crystal, method, remark, N-O distance in the transition state (breaking bond) [Å], magnitude of the transition state's imaginary frequency (rigid slab) [cm-1], net Bader charge on the adsorbate in the transition state [e], zero-point correction to the forward barrier [eV]
the reaction NO* → N* + O* on Si-terminated tetragonal MoSi2(112), rev-vdW-DF2, the surface itself rearranges, 1.78, 394, -2.56, -0.04